| compound | space group | case | functional | remark | result |
|---|---|---|---|---|---|
| cubic Er2MgSe4 | No. 227 | - | HSE06 | 4f levels left out | calculated VBM–CBM gap 2.18 eV |
| orthorhombic TcCd11As24(110) slab | No. 21 | - | r2SCAN | - | surface formation energy 0.43 J/m2 |
| tetragonal ThAsTe | No. 129 | - | r2SCAN+rVV10 | - | cell volume per atom 27.3 Å³ per atom |
| kappa-Hf9Mo4S | - | neutral vacant sulfur site | r2SCAN | - | vacancy-induced change in total magnetic moment 0.00 μ_B |
| tetragonal YAgSb2 | No. 129 | - | r2SCAN | - | cell volume per atom 24.6 Å³ per atom |
| orthorhombic Sc3Co | No. 63 | without spin polarization | r2SCAN | - | formation energy from the elements -0.11 eV atom⁻¹ |
| Hg2GeSe4 | I-4 | - | derived from HSE06, and from the study of doping limits (r2SCAN+rVV10, against HSE06's band edges) | - | doping-limit window width 1.28 eV |
| tetragonal SrCu4Ga2 | No. 139 | - | r2SCAN | - | B_0 88 GPa |
| CdBeTe2 | Pna21 | Tl on Cd's site | r2SCAN+rVV10, against HSE06's band edges | - | acceptor level above the VBM 1.36 eV; deepest defect level measured from the nearest band edge 1.36 eV |
| tetragonal Cu30Si2H | No. 123 | without spin polarization | r2SCAN | - | cell volume per atom 11.2 Å³ per atom |
| rock-salt calcium monotelluride | - | - | evGW0 from r2SCAN | - | lowest direct quasiparticle bandgap at the evGW₀ level 4.53 eV |
| In4SnTe7 | Pmn21 | - | r2SCAN+rVV10 | - | cell volume per atom 37.7 Å³ per atom |
| triclinic BaCa2Au4 | No. 2 | - | r2SCAN | - | crystal density 9.20 g/cm^3; decomposition energy (negative if stable) 59 meV/atom; cohesive energy 3.61 eV atom⁻¹; N(E_F) 0.39 per eV per atom |
| monoclinic TeS4O14 | No. 14 | neutral vacant oxygen site | r2SCAN+rVV10 | - | vacancy-induced change in total magnetic moment 0.00 μ_B |
| 2H-AuAlO2 | P63/mmc | - | r2SCAN | - | B_0 195 GPa |
| Mn2CrSbO6 | P21/c | - | r2SCAN+U+rVV10 | - | rigidity modulus 95 GPa; modulus of elasticity 246 GPa |